detailed balance with unit sticking on rev-vdW-DF2 predicts that surface-bound CH4 on aluminum-terminated RuAl(100) (remark: this method missed its lab check on binding energies) has a desorption rate constant at 200 °C, log10(k/s⁻¹) of 11.4, a desorption rate constant at 300 °C, log10(k/s⁻¹) of 11.4 and a desorption rate constant at 400 °C, log10(k/s⁻¹) of 11.4. r2SCAN + Landauer transport predicts that the antiphase boundary on (0 0 1) with displacement vector 1/2[1 0 0] in fluorite CoSi2 (remark: this method missed its lab check on pure metals' clean boundaries) has a specific resistance (resistance × area) of 1.25 fΩ m², an average electron reflection coefficient of 49.7 % and a Landauer conductance per unit area of 0.3973 ×10¹⁵ S/m². RPBE at r2SCAN's lattice gives a silicon–hydrogen defect pair (Si_Ga–H_i) in β-gallium(III) oxide (charge 0, at a 4-fold site of Ga, C1 symmetry, local vibrational mode: the 2nd highest of 5) a harmonic wavenumber of 1592 1/cm. LC-ωPBE gives a Si3≡Si• dangling bond near the HfO2/Si(001) interface (0.7 Å into the Si from interface 2, the lower (001) face of Si against HfO2, total charge 0, reaction: Si• + H2 → Si-H + H) (remark: one path at one site in one model; the bonds that change differ from those named; the released atom ends up bonded, not free; the same calculation in HSE06 missed its lab check) an E_TS − E_IS of 0.83 eV, a back-reaction barrier, E_b,rev of 0.84 eV and a ΔE = E_final − E_initial of -0.01 eV. HSE gives a cadmium-on-silicon substitution (CdSi) in zinc-blende GeSi a Cd–Ge nearest-neighbour bond length for charge -2 of 2.49 Å and a magnitude of the Cd displacement from its lattice site for defect charge -2 of 0.01 Å. r2SCAN+rVV10 predicts that a free-standing (100) film of 6 cation layers cut from θ (C2/m) Al2O3 (indexed on a 11.8 × 2.9 × 5.6 Å cell, 2×1 cell, with 2 H2O taken up on each face per 33 Å² cell) (remark: not checked against measurements) has a Δd_1,2/d_bulk (cation layers counted from the surface, average of both surfaces) of 0.2 %, a Δd_2,3/d_bulk (cation layers counted from the surface, average of both surfaces) of 0.2 % and a Δd_3,4/d_bulk (cation layers counted from the surface, average of both surfaces) of 0.0 %. r2SCAN-D4//ωB97X-D3(BJ) predicts that gaseous LaCl (name: lanthanum monochloride) (remark: a ground state's spin is unsure) has an electronic energy of the triplet state with respect to the singlet state of -0.02 eV. r2SCAN-D4//ωB97X-D3(BJ) predicts that the gas-phase dissociative electron attachment e⁻ + BCl3(py) → BCl3⁻ + pyridine (py: pyridine) (remark: not checked against measurements) has a 0 K thermochemical threshold energy of 0.45 eV.